[DFT-HSE06] alpha-quartz SiO2 in P3221, Mg on Si's site next to a vacancy of O, charge -1, spin 1/2, about C1 symmetry, nucleus: O with 2 Si at 1.62 Å, 1.62 Å from the atom with the most spin: net p spin on the atom (in its PAW sphere) = 0.029 electrons
[DFT-HSE06] monoclinic hafnium oxide, Ni-for-Hf substitution, charge -2, spin 1, about C1 symmetry, nucleus: O with 3 Hf at 2.10 to 2.18 Å and 1 Ni at 2.29 Å, 2.29 Å from the atom with the most spin: net p spin on the atom (in its PAW sphere) = 0.017 electrons